DFT results

CrPd9Ta2 [P4/mmm, tetragonal]
functional: r²SCAN
density of states within about 0.4 eV of the Fermi energy: 0.401 states/eV per atom
near-EF spin polarization: 43.16 %
maximum local spin moment: 3.840 μ_B

Mo2WVSe5Te3 [Pm], at 3 GPa
functional: mBEEF
remark: doubtful: the average over energy may be far from the value at the Fermi level itself, and can even change the other way
density of states within about 0.4 eV of the Fermi energy: 0.393 states/eV per atom

FeO6PbTe [P312, trigonal]
functional: LDA
density of states within about 0.4 eV of the Fermi energy: 0.363 states/eV per atom
near-EF spin polarization: -97.64 %
maximum local spin moment: 1.608 μ_B

dichromium phosphide [Pnma, orthorhombic]
functional: PBEsol+SOC
density of states within about 0.4 eV of the Fermi energy: 1.041 states/eV per atom
maximum local spin moment: 1.071 μ_B
largest absolute orbital contribution to an atom's magnetic moment: 0.005 μ_B